C13H11FO4 (P-1); r2SCAN+rVV10; elastic constant (C24): 5.6 GPa; elastic constant (C25): -2.1 GPa; elastic constant (C26): -11.0 GPa; elastic constant (C34): 2.2 GPa; elastic constant (C35): 1.9 GPa; elastic constant (C36): 2.3 GPa
rhombohedral SrZnPBr (R-3m, #166); r2SCAN + spin-orbit coupling; valence spin splitting: 0.00 meV; valence spin splitting coefficient α: 0.00 eV Å; conduction spin splitting: 0.00 meV; conduction spin splitting coefficient α: 0.00 eV Å
monoclinic C16H14IN5 (P21, #4); DFT-HSE06; calculated band gap: 4.6 eV
monoclinic C11H12N2O (P21, #4); r2SCAN+rVV10; mean electron effective mass: 4.20 m_e
HfZr2Ga (P4/mmm); DFT-r2SCAN; permittivity at 633 nm (ε1): -3.3; permittivity at 633 nm (ε2): 22
Pr2MgPtO6 (P21/c); DFT-HSE06 (remark: 4f levels left out); calculated band gap: 3.9 eV
HfCoRhAl (F-43m); DFT-r2SCAN; reflectance (450 nm): 44 %; reflectance (550 nm): 45 %; reflectance (633 nm): 44 %; reflectance (650 nm): 44 %
orthorhombic TlMnScS3 (Cmcm, #63); DFT-r2SCAN; mean electron effective mass: 2.30 m_e
monoclinic Ni2Rh4IrPt2 (C2/m, #12); DFT-r2SCAN; states at the Fermi level: 1.15 per eV per atom
Sr2PtO4 (I41/acd); DFT-r2SCAN; mean Bader basin volume (Sr): 16.5 Å³; mean Bader basin volume (Pt): 12.2 Å³; mean Bader basin volume (O): 13.2 Å³
Co-1212 (Sr2YCu2CoO7); r2SCAN+U; hole mass (along b): 0.35 m_e; hole mass (along c): 0.47 m_e
orthorhombic NbGaSi (Cmcm, #63); DFT-r2SCAN; quadrupole coupling size (Ga): 9.60 MHz; highest NQR line (Ga): 5.08 MHz; field gradient Vzz (Si): 3.87 ×10²¹ V/m²; field gradient's asymmetry (Si): 0.34
monoclinic C10H18CuN2O8 (P21/c, #14); r2SCAN+rVV10; distance to the next valence band of its spin: 0.10 eV
cubic Zr3Zn3N (Fd-3m, #227); DFT-r2SCAN; states at the Fermi level per eV per atom of its element (Zr 4d): 0.99; states at the Fermi level per eV per atom of its element (Zn 3d): 0.016; states at the Fermi level per eV per atom of its element (N 2p): 0.060
monoclinic Sb2Se3 (C2/m, #12); r2SCAN+rVV10; mean Bader basin volume (Sb): 23.0 Å³; mean Bader basin volume (Se): 30.9 Å³
orthorhombic SrGa2Te4 (Cccm, #66); r2SCAN+rVV10 shifted to the HSE06 gap; refractive index at 589 nm (along a): 3.59; refractive index at 589 nm (along b): 3.18; refractive index at 589 nm (along c): 3.20
orthorhombic Yb2Co2SiC (Immm, #71); DFT-r2SCAN; plasma frequency: 1.73 eV; rms Fermi velocity: 1.17 ×10⁵ m/s; resistivity times mean free path: 26.1 ×10⁻¹⁶ Ω m²; lowest plasma frequency: 0.85 eV; highest plasma frequency: 2.27 eV; resistivity times mean free path along best axis: 18.1 ×10⁻¹⁶ Ω m²
rhombohedral Ni3Ir2 (R-3m, #166); DFT-r2SCAN; states at the Fermi level per eV per atom of its element (Ni 3d): 1.03; states at the Fermi level per eV per atom of its element (Ir 5d): 0.91
monoclinic Sr2CaSn6 (C2/m, #12); DFT-r2SCAN; field gradient Vzz (Sr): -1.82 ×10²¹ V/m²; field gradient's asymmetry (Sr): 0.70; quadrupole coupling size (Sr): 13.4 MHz; highest NQR line (Sr): 2.15 MHz; field gradient Vzz (Ca): 0.69 ×10²¹ V/m²; field gradient's asymmetry (Ca): 0.83
monoclinic SrMnInCl5 (C2/c, #15); DFT-HSE06; sizes of the largest moments within atomic spheres (Mn): 4.36 μB
tetragonal ordered Ta0.5Nb0.5Mn (P4/mmm, #123); DFT-r2SCAN; states at the Fermi level: 0.25 per eV per atom
tetragonal CrAlP (I4mm, #107); DFT-r2SCAN; electron density of states mass: 1.5 m_e; effective density of conduction states at 300 K: 4.7e+19 per cm³; distance to the next conduction band: 1.09 eV; hole mass: 0.80 m_e; hole density of states mass: 2.1 m_e; effective density of valence states at 300 K: 7.5e+19 per cm³
monoclinic La2WMoC3 (Cm, #8); DFT-r2SCAN; elastic constant (C11): 245 GPa; elastic constant (C12): 111 GPa; elastic constant (C13): 105 GPa; elastic constant (C22): 192 GPa; elastic constant (C23): 70.6 GPa; elastic constant (C33): 266 GPa
hexagonal Y6CuSb2 (P-62m, #189); r2SCAN+rVV10; net magnetic moment: 0.6 μB/atom